Calculated properties

Q: What does PBEsol give for Zr4N2SbS (P-6m2, No. 187)?
A: The resistivity at 300 K is 26 μΩ cm.

Task: estimate the PBEsol result for HfGa2Al (I4/mmm, No. 139).
Answer: resistivity at 300 K 12 μΩ cm

Task: estimate the r2SCAN result for TiNbVN3 (Cm).
Answer: resistivity at 300 K 47 μΩ cm

Task: estimate the r2SCAN result for RuIr7 (Fm-3m).
Answer: resistivity at 300 K 6 μΩ cm

Q: What does PBEsol give for MgY2 (P4/mmm, No. 123)?
A: The resistivity at 300 K is 92 μΩ cm.

Q: What does PBEsol give for Sr2Cu (Fm-3m, No. 225) (same cell size and shape as Sr2Rh) (remark: doubtful)?
A: The resistivity at 300 K is 70 μΩ cm.

Q: What does r2SCAN give for BaLaCu2Sb2 (P-3m1, No. 164) (remark: doubtful)?
A: The resistivity at 300 K is 124 μΩ cm.

Task: estimate the r2SCAN result for Zr2AlN (R3m) (on the lattice of Zr2GaN).
Answer: resistivity at 300 K 25 μΩ cm

Task: estimate the r2SCAN result for TaHfVN3 (P-6, No. 174).
Answer: resistivity at 300 K 53 μΩ cm

Task: estimate the r2SCAN result for HfTa2Ge2Si4 (C222, No. 21).
Answer: resistivity at 300 K 16 μΩ cm

Task: estimate the r2SCAN result for ordered W0.75Mo0.25 (Cmcm, No. 63).
Answer: resistivity at 300 K 6 μΩ cm

Q: What does PBEsol give for Ti3O (Cmmm)?
A: The resistivity at 300 K is 23 μΩ cm.

Task: estimate the PBEsol result for ordered Mg1.5Cd0.5Cu (P4/mmm, No. 123).
Answer: resistivity at 300 K 5 μΩ cm

Task: estimate the r2SCAN result for ordered LaGe0.5Si0.5 (Amm2, No. 38).
Answer: resistivity at 300 K 65 μΩ cm

Task: estimate the PBEsol result for TiCu2Al3 (Pm, No. 6).
Answer: resistivity at 300 K 15 μΩ cm

Q: What does PBEsol give for ZrNbCSi (P-3m1)?
A: The resistivity at 300 K is 24 μΩ cm.

Q: What does PBEsol give for Ta5TiCN5 (P3m1, No. 156)?
A: The resistivity at 300 K is 24 μΩ cm.

Q: What does PBEsol give for In3P2As (P-3m1) (+0.5% uniaxial strain along [0001])?
A: The resistivity at 300 K is 30 μΩ cm.

Q: What does PBEsol give for MoRuNi2 (I4/mmm, No. 139)?
A: The resistivity at 300 K is 36 μΩ cm.

Q: What does r2SCAN give for NbW5Mo2 (I4/mmm, No. 139)?
A: The resistivity at 300 K is 5 μΩ cm.

Q: What does r2SCAN give for MgPd4Zn2Ga (P4/mmm, No. 123)?
A: The resistivity at 300 K is 6 μΩ cm.

Task: estimate the PBEsol result for SrMgAgSn2 (I-4m2).
Answer: resistivity at 300 K 14 μΩ cm

Q: What does PBEsol give for CaRu2GeAs (I4mm, No. 107)?
A: The resistivity at 300 K is 28 μΩ cm.

Task: estimate the r2SCAN result for B19 WIr (Pmma).
Answer: resistivity at 300 K 12 μΩ cm

Task: estimate the PBEsol result for Zn5AuCu2 (I4/mmm, No. 139) (remark: doubtful).
Answer: resistivity at 300 K 5 μΩ cm

Task: estimate the r2SCAN result for PdNiSb (F-43m, No. 216).
Answer: resistivity at 300 K 10 μΩ cm

Q: What does PBEsol give for W3VC2Si2 (P3m1, No. 156) (same cell size and shape as W3TiC2Si2)?
A: The resistivity at 300 K is 75 μΩ cm.

Task: estimate the PBEsol result for AlLaSn (I4/mmm).
Answer: resistivity at 300 K 47 μΩ cm

Task: estimate the PBEsol result for W2VSi6 (Fmmm, No. 69).
Answer: resistivity at 300 K 18 μΩ cm

Q: What does r2SCAN give for NbW (Cmmm, No. 65)?
A: The resistivity at 300 K is 5 μΩ cm.

Task: estimate the r2SCAN result for Hf2GaN (P6_3/mmc, No. 194).
Answer: resistivity at 300 K 23 μΩ cm

Task: estimate the PBEsol result for beta-Ti3Au.
Answer: resistivity at 300 K 35 μΩ cm